DFT results

Task: estimate the PBEsol result for YTiNbIr2 (I-4m2, #119).
Answer: enthalpy of formation -0.7 eV/atom

Task: estimate the optB86b-vdW result for BeHg4SSe4 (R3m, #160) (remark: doubtful: it includes the strain energy of another functional's geometry).
Answer: enthalpy of formation -0.2 eV/atom

Task: estimate the PET-MAD-S 1.6+D3(BJ) (machine-learned potential) result for KZn2AlS4 (I-42m, #121).
Answer: enthalpy of formation -1.2 eV/atom

Q: What does r²SCAN give for Fr4ZnAsP (R3m)?
A: The enthalpy of formation is -0.5 eV/atom.

Task: estimate the LDA result for TiCr3 (Immm, #71) (remark: doubtful: it includes the strain energy of another functional's geometry).
Answer: enthalpy of formation 0.0 eV/atom

Q: What does PBEsol+D3(BJ) give for Ca2InPN4 (Pmn21) (remark: doubtful: it includes the strain energy of another functional's geometry)?
A: The enthalpy of formation is -0.9 eV/atom.

Task: estimate the PET-OMat-S (machine-learned potential) result for Hf3VC4 (I4/mmm, #139).
Answer: enthalpy of formation -0.8 eV/atom

Q: What does r2SCAN+SOC give for Na2AgAuSe2 (P-6m2, #187)?
A: The enthalpy of formation is -0.7 eV/atom.

Q: What does MS2 give for CaPdAs (P-6m2, #187) (remark: doubtful: it includes the strain energy of another functional's geometry)?
A: The enthalpy of formation is -0.9 eV/atom.

Q: What does LDA give for YPd4Ag (F-43m, #216)?
A: The enthalpy of formation is -0.6 eV/atom.

Q: What does WC give for ordered Mg0.5Hg0.5S (P-4m2, #115)?
A: The enthalpy of formation is -0.8 eV/atom.

Task: estimate the r²SCAN result for Ag2FePbS4 (Fmm2).
Answer: enthalpy of formation -0.3 eV/atom

Q: What does r²SCAN give for TiV2Ga4 (I4/mmm, #139)?
A: The enthalpy of formation is -0.4 eV/atom.

Task: estimate the MS-PBEl result for BaAu2GeSe4 (I222, #23) (remark: doubtful: it includes the strain energy of another functional's geometry).
Answer: enthalpy of formation -0.7 eV/atom

Task: estimate the r²SCAN result for Li3NbO4 (I-42m, #121).
Answer: enthalpy of formation -2.6 eV/atom

Task: estimate the optB88-vdW result for BaAu (P6_3/mmc, #194).
Answer: enthalpy of formation -0.6 eV/atom